Calculated properties

hydroxylated (-111) surface of monoclinic HfO2 (2.3 terminal OH/nm², 2.3 bridging OH/nm², 2.3 H2O/nm²), F atom (in C5HF6O2; bonded to C; one of 6 alike) of reacted hexafluoroacetylacetone (enol) (split into C5HF6O2 (on Hf) and H (on O)), coverage 0.76 per nm² / r2SCAN ΔSCF on r2SCAN+rVV10 geometries (remark: not checked against measurements; other products may be lower) / core-level F 1s binding-energy shift (relative to F bonded to C in gaseous Hhfac, a mean over 6 such atoms): -1.15 eV / initial-state part of the F 1s shift (relative to F bonded to C in gaseous Hhfac, a mean over 6 such atoms): -0.36 eV / final-state (screening) part of the F 1s shift (relative to F bonded to C in gaseous Hhfac, a mean over 6 such atoms): -0.79 eV